| compound | case | functional | remark | result |
|---|---|---|---|---|
| amorphous In-Ga-Zn oxide (In:Ga:Zn = 5:1:3) | O atom (bonded to 2 Ga and 1 Zn; 3.90 Å from the defect) at interstitial H (charge -1; as H on metal; nearest metals Zn at 1.7 Å, In at 1.9 Å, Zn at 2.5 Å, Ga at 2.9 Å and In at 3.2 Å) | LAK on r2SCAN geometries | such values missed their lab check; a learned potential made the glass; usually not the lowest form at this charge | ¹⁷O quadrupole coupling constant (C_Q) 3.17 MHz |
| wurtzite AlN | Cr_{Al} defect, neutral charge state, spin moment 3 μB, defect density 1×10²⁰ cm⁻³ | HSE06 (partly with r2SCAN force constants) + T-matrix and Boltzmann transport | the same calculation in r2SCAN missed its lab check; leaves out scattering by the defect's spin or reorientation; from a small supercell, whose images affect the defect strongly; the force constants are rough | average phonon-defect scattering rate at 2 THz due to the mass difference only 0.11 ns⁻¹; average phonon-defect scattering rate at 3 THz due to the mass difference only 0.65 ns⁻¹; average phonon-defect scattering rate at 4 THz due to the mass difference only 2.7 ns⁻¹; average phonon-defect scattering rate at 6 THz due to the mass difference only 37 ns⁻¹; average phonon-defect scattering rate at 8 THz due to the mass difference only 47 ns⁻¹; average phonon-defect scattering rate at 12 THz due to the mass difference only 37 ns⁻¹ |
| a shorted capacitor of polar (Pca21) Hf0.5Zr0.5O2 (111) between Pt(111) electrodes | 6 cation planes thick, ordered alloy, fcc Pt strained to fit the film, abrupt single-domain model, polarization counted from cubic fluorite, with W in place of all the outermost cations and 1 O added for each outermost cation at its top interface, polarized away from the top interface, planes counted from the interface that the polarization points away from | r2SCAN+rVV10 | not checked against measurements; an electrode reconstructed; the film became distorted at an interface | cation ⟨q_Bader⟩ in cation layer 1 2.69 e; cation ⟨q_Bader⟩ in cation layer 2 2.67 e; cation ⟨q_Bader⟩ in cation layer 3 2.67 e; cation ⟨q_Bader⟩ in cation layer 4 2.67 e; cation ⟨q_Bader⟩ in cation layer 5 2.67 e; cation ⟨q_Bader⟩ in cation layer 6 2.58 e |
| C-type Sc2O3 | nearest-neighbor V_{O}–Al_{Sc} pair, charge +2, C1 symmetry, atom: the defect's Al, with 5 O as neighbours | HSE06 at r2SCAN's lattice | the structure may be metastable in r2SCAN | highest single-atom vibrational wavenumber with all other atoms frozen 463 cm-1 |